{"formula": "amorphous InGaZnO4 capped with amorphous SiO2 (model no. 2)", "case": "O atom (bonded to 2 Si at 1.63 to 1.64 Å with an angle of 126°; 2.7 Å from the defect's centre; 1.1 Å into the amorphous SiO2 from the interface) at an O vacancy with added N (charge -1; 1.7 Å into the amorphous SiO2 from the interface) in a stack", "xc": "PBEsol ΔSCF on HSE06 geometries", "remark": "atoms' shifts narrowly missed their lab check; one small model of the interface; includes this model's interface dipole", "oxygen 1s binding energy minus its average over the interior of the amorphous InGaZnO4 lacking the defect [eV]": 0.67, "ΔE_init(O 1s) relative to the mean binding energy inside defect-free a-InGaZnO4 [eV]": -0.75, "core-hole screening part of the oxygen 1s XPS peak shift from the mean position inside the defect-free amorphous InGaZnO4 layer [eV]": 1.42}